Simulation summary

1. Cd3ZnS4 (R3m): HISS calculated bandgap 2.70 eV
2. Zn2OS (I-42d, tetragonal): HSE06 hybrid DFT calculated bandgap 2.48 eV [experimental value: ZnO0.5S0.5 (alloy): band gap 2.6 eV (film)]
3. Sc2ZrO(11-20) (P63/mmc, hexagonal), 6.3 Å thick film: HSE06 hybrid DFT calculated bandgap 0.00 eV
4. Ca2AgAuAs2(11-20) (P-6m2, hexagonal), 4.4 Å thick film: HSE06 hybrid DFT calculated bandgap 1.08 eV